DFT results

Formula & Space group & Case & Functional & Remark & Result \\
\hline
model of the nitrided SiO2–4H-SiC(11-20) interface & - & Si atom (bonded to 3 O at 1.61 to 1.65 Å and 1 C at 1.91 Å; 0.7 Å into the amorphous SiO2 from the interface) in a stack & PBEsol ΔSCF on HSE06 geometries & atoms' shifts narrowly missed their lab check; one small model of the interface; the frozen core made Si's shifts 12% too large in test molecules; includes this model's interface dipole & Si 2p core-electron binding energy shift (ΔCEBE), with the 4H-SiC interior average set to zero 1.82 eV; initial-state Si 2p binding-energy shift, referenced to the average in the 4H-SiC interior 0.96 eV; final-state contribution to the Si 2p core-level shift relative to the mean line inside the 4H-SiC 0.86 eV \\
SiO2 on (001) silicon & - & Si atom (bonded to 1 F at 1.59 Å, 1 O at 1.62 Å and 2 Si at 2.32 to 2.33 Å; bonded to the added F; 1.3 Å into the Si from the interface) at a Si dangling bond (backed by two Si and one O) with added F (charge 0; 0.7 Å into the Si from the interface) in a stack & r2SCAN ΔSCF on HSE06 geometries & atoms' shifts narrowly missed their lab check; one small model of the interface; the frozen core made Si's shifts 12% too large in test molecules & Si 2p core-level binding-energy shift ΔEB from the average peak position inside the pristine silicon 1.85 eV \\
HfO2 on SiO2/Si(001) & - & Si atom (bonded to 4 O at 1.60 to 1.68 Å; 2.6 Å into the amorphous SiO2 from the SiO2/HfO2 interface nearest the channel's lower face) in a stack & HSE06 ΔSCF & atoms' shifts narrowly missed their lab check; one small model of the interface; the frozen core made Si's shifts 12% too large in test molecules; includes this model's interface dipole & core-level shift (CLS) of Si 2p from its mean binding energy at interior sites of the silicon layer 4.63 eV \\
diamond cubic silicon & Fd-3m, cubic & Nb on a lattice site, charge +1, atom: Si with 4 Si at 2.36 to 2.43 Å and 1 Nb at 3.12 Å, 3.1 Å from the defect & PBEsol ΔSCF on r2SCAN geometries & such values missed their lab check; one k-point can split like atoms by about 0.3 eV; the frozen core may make Si's shifts 10 to 20% too large & Si 2p binding energy shift with respect to the pristine bulk 0.42 eV \\
α-quartz SiO2 & P3221 & C on O's site, charge -2, atom: Si with 3 O at 1.63 to 1.65 Å and 1 C at 1.78 Å, part of the defect & r2SCAN ΔSCF & such values missed their lab check; the frozen core may make Si's shifts 10 to 20% too large & Si 2p binding energy shift with respect to the pristine bulk -3.04 eV; initial-state Si 2p binding-energy shift with respect to the pristine crystal -2.63 eV; screening contribution to the Si 2p binding-energy shift with respect to the pristine crystal -0.41 eV \\
4H-SiC & P63mc & In on Si's site, 4H polytype, charge -1, on the Si site with 4 C at 1.89 to 1.90 Å, atom: Si with 4 C at 1.83 to 1.91 Å, 3.1 Å from the defect & PBEsol ΔSCF on r2SCAN geometries & such values missed their lab check; the frozen core may make Si's shifts 10 to 20% too large & Si 2p XPS chemical shift vs. the equivalent site in the defect-free crystal -0.52 eV; Si 2p XPS chemical shift vs. the mean of all silicon sites in the defect-free crystal -0.50 eV \\
SiO2 on Si3N4 & - & Si atom (bonded to 3 N at 1.83 to 1.91 Å; 0.0 Å from the defect's centre; 6.9 Å into the amorphous Si3N4 from the interface) at a Si dangling bond (backed by three N) (charge -1; 6.9 Å into the amorphous Si3N4 from the interface) in a stack & r2SCAN ΔSCF on HSE06 geometries & atoms' shifts narrowly missed their lab check; one small model of the interface; the frozen core made Si's shifts 12% too large in test molecules & ΔBE (Si 2p, same atom, with defect minus without) -1.96 eV \\
beta-silicon nitride & - & Ag-for-Si substitution, charge -3, atom: Si with 4 N at 1.62 to 1.77 Å, 3.0 Å from the defect & HSE06 ΔSCF on r2SCAN geometries & such values missed their lab check; the frozen core may make Si's shifts 10 to 20% too large & Si 2p binding energy shift with respect to the pristine bulk -2.14 eV \\